First-principles data

Ba2MgS2Br2 (#139) was studied in PET-OMat-S (machine-learned potential), where its c44 equals 10.99 GPa, its VRH Poisson's ratio equals 0.286, its longitudinal wave velocity of the polycrystalline aggregate equals 3.746 km/s, its aggregate shear-wave velocity VS equals 2.051 km/s and its elastic-constant Debye temperature TD equals 219.0 K. MnFe2Pt intermetallic (#139) was studied in MACE-MPA-0 (machine-learned potential) (remark: not the ground state; doubtful: it relaxed to a cell whose proportions differ from the given one's by over 8%), where its c44 equals 105.3 GPa, its VRH Poisson's ratio equals 0.281, its longitudinal wave velocity of the polycrystalline aggregate equals 4.647 km/s, its aggregate shear-wave velocity VS equals 2.566 km/s and its elastic-constant Debye temperature TD equals 362.0 K. Within PET-OMat-S (machine-learned potential), Hf2W3CN4 (#156) is found to have a c44 of 153.5 GPa, a VRH Poisson's ratio of 0.252, a longitudinal wave velocity of the polycrystalline aggregate of 6.211 km/s, an aggregate shear-wave velocity VS of 3.576 km/s and an elastic-constant Debye temperature TD of 532.2 K. ScNi6P4 (scandium nickel phosphide) (#187) was studied in SevenNet-l3i5 (machine-learned potential), where its c44 equals 43.07 GPa, its VRH Poisson's ratio equals 0.383, its longitudinal wave velocity of the polycrystalline aggregate equals 6.173 km/s, its aggregate shear-wave velocity VS equals 2.689 km/s and its elastic-constant Debye temperature TD equals 394.6 K. Within PET-OMat-S (machine-learned potential), BeLi2SiTe4 (#82) is found to have a c44 of 22.64 GPa, a VRH Poisson's ratio of 0.289, a longitudinal wave velocity of the polycrystalline aggregate of 3.473 km/s, an aggregate shear-wave velocity VS of 1.892 km/s and an elastic-constant Debye temperature TD of 207.2 K. Within DFT-LDA, SrCaSi (F-43m) is found to have a c44 of 15.87 GPa, a VRH Poisson's ratio of 0.265, a longitudinal wave velocity of the polycrystalline aggregate of 4.885 km/s, an aggregate shear-wave velocity VS of 2.764 km/s and an elastic-constant Debye temperature TD of 289.1 K. Within DFT (PBEsol), Al7P4Sb3 (#160) is found to have a c44 of 30.95 GPa, a VRH Poisson's ratio of 0.274, an empirically predicted hardness HV of 5.486 GPa, a longitudinal wave velocity of the polycrystalline aggregate of 5.896 km/s, an aggregate shear-wave velocity VS of 3.288 km/s and an elastic-constant Debye temperature TD of 378.2 K. ZrRh2Cu (Fm-3m) was studied in hybrid DFT (HSE06), where its c44 equals 91.91 GPa and its VRH Poisson's ratio equals 0.358. Within MACE-MPA-0 (machine-learned potential), Ti2TaNbRu4 (P4/mmm) is found to have a c44 of 60.45 GPa, a VRH Poisson's ratio of 0.383, a longitudinal wave velocity of the polycrystalline aggregate of 5.167 km/s, an aggregate shear-wave velocity VS of 2.252 km/s and an elastic-constant Debye temperature TD of 305.5 K. Within MACE-MPA-0 (machine-learned potential), WPtCu (I4mm) is found to have a c44 of 138.1 GPa, a VRH Poisson's ratio of 0.324, a longitudinal wave velocity of the polycrystalline aggregate of 4.510 km/s, an aggregate shear-wave velocity VS of 2.300 km/s and an elastic-constant Debye temperature TD of 315.1 K. Mn3Ni intermetallic (#221) was studied in DFT (PBEsol) (remark: doubtful), where its c44 equals 216.3 GPa, its VRH Poisson's ratio equals 0.274, its longitudinal wave velocity of the polycrystalline aggregate equals 7.491 km/s, its aggregate shear-wave velocity VS equals 4.178 km/s and its elastic-constant Debye temperature TD equals 637.4 K. Within MACE-MPA-0 (machine-learned potential), Ge7STe6 (#166) is found to have a c44 of 51.49 GPa, a VRH Poisson's ratio of 0.244, a longitudinal wave velocity of the polycrystalline aggregate of 3.947 km/s, an aggregate shear-wave velocity VS of 2.298 km/s and an elastic-constant Debye temperature TD of 256.0 K.